With RPBE//rev-vdW-DF2, we obtain for the dissociation of adsorbed MoOCl₄ into adsorbed MoOCl₃ and Cl on H-covered, Si-terminated tetragonal MoSi₂(112) (7.3 H nm⁻²) (1.24 nm² cell) (remark: the saddle has no imaginary mode on a rigid slab; the surface itself rearranges; the layer rearranges into a higher form than its reference, and a lower one may exist) a transition-state energy relative to that on the clean surface, both referenced to the gas phase of 1.12 eV.
Calculations on the cleavage of SiH₂Cl₂* into SiHCl₂* and H* on the (100) face of Co/Si-terminated CoSi predosed with 2.6 acac per square nanometre (1.56 nm² cell, acac: acetylacetonate) with rev-vdW-DF2 (remark: this method missed its lab check on clean surfaces' barriers; it binds differently on the clean surface; the clean surface's cell may differ in width) yield a transition-state energy relative to that on the clean surface, both referenced to the gas phase of 1.10 eV.
Calculations on the reaction Al(C2H5)3* → Al(C2H5)2* + C2H5* on Al-terminated γ-TiAl(110) precovered with 6.6 I per nm² (1.37 nm² cell) with RPBE//rev-vdW-DF2 (remark: the surface itself rearranges; may include a further rebuilding of the surface; only an estimate, as no saddle converged; it binds differently on the clean surface) yield a transition-state energy relative to that on the clean surface, both referenced to the gas phase of 2.34 eV.
Calculations on the reaction Mo((CH₃)₃CN)2(N(CH₃)₂)2* → Mo((CH₃)₃CN)(N(CH₃)₂)2* + (CH₃)₃CN* on Mo(321) precovered with 5.4 Al per nm² (1.67 nm² cell) with optB88-vdW//rev-vdW-DF2 (remark: the same calculation in rev-vdW-DF2 missed its lab check on clean surfaces' barriers; the clean surface's value is doubtful) yield a transition-state energy relative to that on the clean surface, both referenced to the gas phase of 1.54 eV.
Calculations on Ni(PF₃)₄_ads → Ni(PF₃)₃_ads + PF₃_ads on the Ni/Si-terminated (111) face of NiSi (areal density of preadsorbed Si = 2.6 nm⁻²) (1.54 nm² cell) with RPBE//rev-vdW-DF2 (remark: the clean surface was searched harder than the layer; it binds differently on the clean surface) yield a transition-state energy relative to that on the clean surface, both referenced to the gas phase of -0.19 eV.
Calculations on bond cleavage in CH₃CH₂OH* to yield CH₂CH₂OH* and H* on Ru(0001) with an acetylacetonate adlayer of 2.5 ligands nm⁻² (1.59 nm² cell, acac: acetylacetonate) with rev-vdW-DF2 (remark: this method missed its lab check on clean surfaces' barriers; the clean surface's cell may differ in width) yield a transition-state energy relative to that on the clean surface, both referenced to the gas phase of 0.06 eV.
With rev-vdW-DF2, we obtain for the reaction Co(EtCp)2* → Co(EtCp)* + (EtCp)* on Si-terminated CoSi2(111) precovered with 5.4 Cl per nm² (1.49 nm² cell) (remark: this method missed its lab check on clean surfaces' barriers; the saddle has no imaginary mode on a rigid slab; DFT didn't follow the whole path; the saddle is mainly another motion than the bond's breaking; the clean surface's value is doubtful) a transition-state energy relative to that on the clean surface, both referenced to the gas phase of -0.44 eV.
Calculations on the SiH₃SiH₂–H bond-breaking step Si₂H₆* → SiH₃SiH₂* + H* on Si-terminated TaSi₂(10-12) with 7.9 CH₃ nm⁻² preadsorbed (1.53 nm² cell) with RPBE//rev-vdW-DF2 (remark: the layer has a lower arrangement that the search missed; the layer rearranges into a higher form than its reference, and a lower one may exist; the barrier may be too low, as DFT didn't follow the whole path; it binds differently on the clean surface; the clean surface's value is doubtful) yield a transition-state energy relative to that on the clean surface, both referenced to the gas phase of 1.60 eV.
Calculations on loss of one N(CH₃)₂ ligand from adsorbed Al(N(CH₃)₂)3 to give adsorbed Al(N(CH₃)₂)2 and adsorbed N(CH₃)₂ on Al/Ni-terminated NiAl(110) carrying 8.5 CO per nm² (1.64 nm² cell) with rev-vdW-DF2 (remark: this method missed its lab check on clean surfaces' barriers; the surface itself rearranges; it binds differently on the clean surface) yield a transition-state energy relative to that on the clean surface, both referenced to the gas phase of 2.11 eV.
Calculations on the reaction Ir(MeCp)(cod)* → Ir(cod)* + (MeCp)* on Ir(211) precovered with 1.1 (MeCp) per nm² (1.82 nm² cell, cod: 1,5-cyclooctadiene) with rev-vdW-DF2 (remark: this method missed its lab check on clean surfaces' barriers; it binds differently on the clean surface) yield a transition-state energy relative to that on the clean surface, both referenced to the gas phase of 0.53 eV.
Calculations on the reaction WOF4* → WOF3* + F* on Si-terminated tetragonal WSi2(112) precovered with 14.5 F per nm² (1.24 nm² cell) with optB88-vdW//rev-vdW-DF2 (remark: the same calculation in rev-vdW-DF2 missed its lab check on clean surfaces' barriers; the layer has a lower arrangement that the search missed; the surface itself rearranges; the layer rearranges into a higher form than its reference, and a lower one may exist; may include a further rebuilding of the surface; it binds differently on the clean surface; the clean surface's value is doubtful) yield a transition-state energy relative to that on the clean surface, both referenced to the gas phase of 1.95 eV.
With rev-vdW-DF2, we obtain for the reaction Rh(acac)3* → Rh(acac)2* + acac* on Rh(211) precovered with 1.1 acac per nm² (1.78 nm² cell, acac: acetylacetonate) (remark: this method missed its lab check on clean surfaces' barriers; DFT didn't follow the whole path; the clean surface's value is doubtful) a transition-state energy relative to that on the clean surface, both referenced to the gas phase of 0.50 eV.
With r2SCAN+rVV10//rev-vdW-DF2, we obtain for the reaction Pt(CH3)3(Cp)* → Pt(CH3)2(Cp)* + CH3* on Si-terminated PtSi(011) (axes b < a < c) precovered with 17.7 Pt per nm² (1.58 nm² cell) (remark: the same calculation in rev-vdW-DF2 missed its lab check on clean surfaces' barriers; the barrier may be far too high, as the path may not begin at the reactant's lowest pose; it binds differently on the clean surface) a transition-state energy relative to that on the clean surface, both referenced to the gas phase of -0.57 eV.
Calculations on the reaction SiHCl3* → SiHCl2* + Cl* on Si-terminated C54-TiSi2(111) precovered with 3.9 (Cp) per nm² (1.82 nm² cell) with rev-vdW-DF2 (remark: this method missed its lab check on clean surfaces' barriers; the layer has a lower arrangement that the search missed; the clean surface's cell may differ in width) yield a transition-state energy relative to that on the clean surface, both referenced to the gas phase of 1.28 eV.
Calculations on the dissociation of adsorbed Co(CO)₃(NO) into adsorbed Co(CO)₃ and NO on the Al/Co-terminated CoAl(110) surface bearing 4.4 H atoms per nm² (0.91 nm² cell) with RPBE//rev-vdW-DF2 (remark: the program warned about an electronic state; the clean surface's value is doubtful) yield a transition-state energy relative to that on the clean surface, both referenced to the gas phase of 0.58 eV.
With optB88-vdW//rev-vdW-DF2, we obtain for the reaction SiH2I2* → SiH2I* + I* on Si-terminated NiSi2(111) precovered with 15.6 Ni per nm² (1.15 nm² cell) (remark: the same calculation in rev-vdW-DF2 missed its lab check on clean surfaces' barriers; it binds differently on the clean surface) a transition-state energy relative to that on the clean surface, both referenced to the gas phase of -1.95 eV.